Simulation summary

| Formula | Symmetry | Case | Method | Calculated band-gap energy [eV] |
|---|---|---|---|---|
| NaLuTe2 | R-3m | - | HSE | 1.96 |
| MoNbTe₄ | P3̄m1 | +1% biaxial strain in the (0001) plane | GAM | 0.00 |